Computed values

amorphous InGaZnO4 of low density (4.75 g/cm³), In atom (neighbours O at 2.05, 2.15, 2.15, 2.17 and 2.18 Å; nearest metal Ga at 3.07 Å; 3.03 Å from the defect) at an O vacancy holding one H (charge 0; as H on metal; the missing O was bonded to 2 In, 1 Ga and 1 Zn; nearest metals Zn at 2.0 Å, Ga at 2.2 Å, In at 2.6 Å, In at 2.9 Å and Ga at 3.2 Å) by HSE06 on r²SCAN geometries (remark: not checked against measurements; a learned potential made the glass; this method's Ga and In couplings were 30 to 70% too small in two measured radicals; the isotropic part lacks core polarization; this form is never the stable one in HSE06) -> isotropic ¹¹⁵In HFCC 61.6 MHz, smallest-magnitude principal value of the ¹¹⁵In hyperfine tensor 60.7 MHz, ¹¹⁵In hyperfine interaction along the principal axis of second-strongest coupling 60.9 MHz, ¹¹⁵In hyperfine interaction along the principal axis of strongest coupling 63.3 MHz